DFT results

compound & symmetry & theory & result \\
\hline
Zn$_{3}$PtCuMg & No. 38 & HSE06 & N(E) within ~0.4 eV of E$_{F}$ 0.311 states/eV per atom; maximum zone-centre vibrational frequency of the computational cell 296.6 cm⁻¹; ΔE$_{mix}$ vs. P6/mmm MgPt$_{2}$Zn$_{3}$ and P6/mmm MgCu$_{2}$Zn$_{3}$ -28.38 meV per atom \\
Rh2Co3 & I4/mmm & BEEF-vdW & N(E) within ~0.4 eV of E$_{F}$ 1.353 states/eV per atom; spin polarization near the Fermi level -25.83 %; largest atomic spin magnetic moment 1.699 μB \\
Al$_{6}$Cu$_{3}$Sc$_{2}$Hf & No. 12 & r2SCAN+SOC & N(E) within ~0.4 eV of E$_{F}$ 0.420 states/eV per atom; ΔE$_{mix}$ vs. P4/mmm HfCuAl$_{2}$ and P4/mmm ScCuAl$_{2}$ -4.254 meV per atom \\
InZnAg$_{2}$La & No. 63 & PBEsol & N(E) within ~0.4 eV of E$_{F}$ 0.657 states/eV per atom; maximum zone-centre vibrational frequency of the computational cell 217.5 cm⁻¹ \\